First-principles data

At the RPBE level, Al solute at the Σ9 (114)[11̄0] STGB in bcc W (areal solute density 1.17 atoms/nm²) (remark: the same calculation in r2SCAN missed its lab check) shows a segregation energy at the most stable site, relative to the most stable site in bulk W (negative = bound) of -0.61 eV.